DFT results

Formula, Space group, System, Functional, Result
In1 N2 Sc1, C2/c, "Si_N defect (next to 3 In and 3 Sc), 1/16 substitution", r2SCAN meta-GGA, lattice constant a 11.39 Å; lattice constant b 6.532 Å; lattice constant c 5.734 Å; mean distance from the doped site to its 6 nearest neighbours 2.491 Å; change in volume per atom 4.939 %
Bi2SbSe3, P-3m1, "Sn substituting for Bi (site 2 of 2), 1 in 12", r2SCAN+D3(BJ), lattice constant a 4.161 Å; mean distance from the doped site to its 6 nearest neighbours 2.966 Å; change in volume per atom -0.970 %
As3 Ga5 In1 N3, P3m1, "Si_N defect (site 1 of 3), 1/12 substitution", r2SCAN meta-GGA, lattice constant a 3.683 Å; lattice constant c 18.35 Å; mean distance from the doped site to its 4 nearest neighbours 2.350 Å; change in volume per atom 3.480 %
Bi4 In1 Te7, P-3m1, "W_Bi defect (site 1 of 2), 25% W substitution", r2SCAN+D3(BJ), lattice constant a 4.208 Å; lattice constant c 24.89 Å; mean distance from the doped site to its 6 nearest neighbours 2.835 Å; change in volume per atom -6.294 %
LiBa2PtO6, Fm-3m, "Cu substituting for Pt, 1 in 4", r2SCAN meta-GGA, lattice constant a 8.067 Å; mean distance from the doped site to its 6 nearest neighbours 1.879 Å; change in volume per atom -0.853 %
Nb1 Se8 Ta1 W2, P3m1, -, r2SCAN+rVV10, lattice constant a 3.378 Å; lattice constant c 26.05 Å
pyrochlore Ca2Nb2O7, -, "Cu_Ca defect, 1/8 substitution", r2SCAN meta-GGA, lattice constant a 10.40 Å; mean distance from the doped site to its 2 nearest neighbours 1.886 Å; change in volume per atom -0.857 %
In1 P1, -, "Re_In defect, 1/16 substitution", r2SCAN meta-GGA, lattice constant a 5.872 Å; mean distance from the doped site to its 4 nearest neighbours 2.310 Å; change in volume per atom -1.677 %
Al3 As2 In1 Sb2, Cm, -, r2SCAN meta-GGA, lattice constant a 15.71 Å; lattice constant b 4.266 Å; lattice constant c 7.355 Å; density 4.466 g/cm³; mean distance to the nearest neighbour 2.544 Å; β of the conventional cell 117.3 °
LuWO4, C2/c, -, r2SCAN meta-GGA, lattice constant a 6.716 Å; lattice constant b 10.84 Å; lattice constant c 5.022 Å; density 9.943 g/cm³; mean distance to the nearest neighbour 1.965 Å; β of the conventional cell 129.4 °
WPt2Cu, Cmmm, -, r2SCAN meta-GGA, lattice constant a 3.925 Å; lattice constant b 3.930 Å; lattice constant c 7.453 Å; density 18.42 g/cm³; mean distance to the nearest neighbour 2.690 Å; mean distance from W to its 12 nearest neighbours 2.752 Å
Pd5 Pt4 Zn4, -, "(110)-oriented slab, thickness ≈ 14 Å, indices referred to the ordered cell", DFT (PBEsol), lattice constant a 3.968 Å; lattice constant b 13.65 Å; mean distance to the nearest neighbour 2.596 Å; height between the outermost atoms 12.78 Å
BiSeO, I4/mmm, "F substituting for O, 1 in 10", r2SCAN meta-GGA, lattice constant a 4.018 Å; lattice constant c 15.46 Å; mean distance from the doped site to its 4 nearest neighbours 2.523 Å; change in volume per atom 0.600 %
Pb2 Se1 Te1, Pmmm, -, HSE06 hybrid DFT, lattice constant a 4.473 Å; lattice constant b 6.382 Å; lattice constant c 13.45 Å; density 8.056 g/cm³; mean distance to the nearest neighbour 3.127 Å; mean distance from Se to its 6 nearest neighbours 3.128 Å
Cu1 Nb1 Ru1, I4mm, "Ti_Nb defect, 1/9 substitution", r2SCAN meta-GGA, lattice constant a 3.238 Å; lattice constant c 8.269 Å; mean distance from the doped site to its 10 nearest neighbours 2.679 Å; change in volume per atom -0.601 %
Cs1 H1 Na1 P1, P3m1, "Ge_P defect, 11.1% Ge substitution", r2SCAN meta-GGA, lattice constant a 5.126 Å; lattice constant c 4.932 Å; change in volume per atom 1.808 %